According to hybrid DFT (HSE06), Sc on Hf's site in HfO2 (Pca21) (net spin 2 μB at charge +1 and 1 μB at charge 0) (remark: the same atoms are lower as another defect) has a configuration-coordinate difference ΔQ between the q = +1 and q = 0 equilibrium geometries of 3.24 amu^½ Å and a maximum atomic displacement between charge states +1 and 0 of 0.16 Å.
At the hybrid DFT (HSE06) level, N in an interstitial position (Nᵢ) in beta-SiC (net spin 1 μB at charge +2 and 0 μB at charge +1) (remark: the spin is unsure) shows a configuration-coordinate difference ΔQ between the q = +2 and q = +1 equilibrium geometries of 1.04 amu^½ Å and a maximum atomic displacement between charge states +2 and +1 of 0.09 Å.